Computed values

| Compound | Symmetry | System | Theory | Remark | E_f [eV] |
|---|---|---|---|---|---|
| Ta4N3 | I4/mmm, no. 139 | neutral v_N, the lowest of the inequivalent N sites, removed N referred to the pure element | PBEsol on rescaled r²SCAN geometries | not checked against measurements | 2.02 |
| MoSi2 | I4/mmm, no. 139 | neutral v_Mo, removed Mo referred to the pure element | r2SCAN | not checked against measurements; vacancy energies converge slowly with the cell's size in this crystal | 4.01 |